Simulation summary

compound  space group  system  functional  remark  result
MgSe  P4<sub>2</sub>/mnm  P<sub>Se</sub>, 1/16 substitution  MVS  -  net spin moment of the cell 0.995 μB; largest spin moment on one atom 0.332 μB
TiC2O6  P21/c  Bi substituting for Ti, 1 in 4  vdW-DF-cx  -  net spin moment of the cell 1 μB; largest spin moment on one atom 0.129 μB
Rb<sub>3</sub>MgH<sub>5</sub>  I4/mcm  Bi<sub>Mg</sub>, 1/4 substitution  r2SCAN+D4  -  net spin moment of the cell 1 μB; largest spin moment on one atom 0.257 μB
MgCdZnSe3  Imm2  Fe substituting for Zn, 1 in 5  N12  -  net spin moment of the cell 4.001 μB; largest spin moment on one atom 3.181 μB
ZnMoF<sub>6</sub>  -  Nb<sub>Mo</sub> in a sheet, 1/4 substitution  r2SCAN+rVV10  -  net spin moment of the cell 7 μB; largest spin moment on one atom 1.576 μB
scheelite-type CaMoO<sub>4</sub>  -  Ni<sub>Mo</sub>, 1/4 substitution  r2SCAN  -  net spin moment of the cell 4 μB; largest spin moment on one atom 1.359 μB
Cs<sub>2</sub>OsZnC<sub>6</sub>N<sub>6</sub>  Fm-3m  Rh<sub>Os</sub>, 1/4 substitution  PBEsol  -  net spin moment of the cell 0.998 μB; largest spin moment on one atom 0.494 μB
2H-TaSe2  P63/mmc  Ru substituting for Ta, 1 in 8  HSEsol  doubtful: the cells may be in different spin or electronic states, so their differences needn't come from the stated change  net spin moment of the cell 3.006 μB; largest spin moment on one atom 0.322 μB
Na<sub>2</sub>MnSiO<sub>4</sub>  Pc  V<sub>Na</sub><sup>×</sup> (site 2 of 2), cell size N<sub>atoms</sub> = 32  r2SCAN  -  net spin moment of the cell 19 μB; largest spin moment on one atom 4.095 μB
Ag<sub>2</sub>SbBS<sub>4</sub>  Pmn2<sub>1</sub>  B<sub>S</sub><sup>×</sup> (site 1 of 3), cell size N<sub>atoms</sub> = 32  GAM  -  net spin moment of the cell 1 μB; largest spin moment on one atom 0.188 μB
ordered Rb<sub>0.5</sub>K<sub>0.5</sub>FeSe<sub>2</sub>  C2  Sb<sub>Se</sub> (5-fold site), 1/16 substitution  PBEsol  doubtful  net spin moment of the cell 0.087 μB; largest spin moment on one atom 2.717 μB
Ta<sub>2</sub>W<sub>3</sub>Mo<sub>4</sub>  P-3m1  Fe<sub>Mo</sub> (next to 1 Mo, 3 Ta and 4 W), 1/16 substitution  r2SCAN  doubtful  net spin moment of the cell 2.077 μB
LiVSe<sub>2</sub>  R3m  Mg<sub>V</sub>, 1/7 substitution  r2SCAN  -  net spin moment of the cell 11 μB; largest spin moment on one atom 1.925 μB
Pb<sub>3</sub>O<sub>4</sub>  Pbam  Bi<sub>Pb</sub> (site 1 of 2), 1/12 substitution  SOGGA  doubtful: the moment doesn't fit the electron count, so bands are partly filled on this k-mesh  net spin moment of the cell 0.776 μB; largest spin moment on one atom 0.127 μB
Na<sub>3</sub>AlAs<sub>2</sub>  Ibam  V<sub>As</sub><sup>×</sup>, cell size N<sub>atoms</sub> = 48  HLE16  -  net spin moment of the cell 0.999 μB; largest spin moment on one atom 0.033 μB
theta-Al<sub>2</sub>O<sub>3</sub>  -  H<sub>O</sub> (site 1 of 3), with 4.17% hydrogen  MS1  -  net spin moment of the cell 1 μB; largest spin moment on one atom 0.150 μB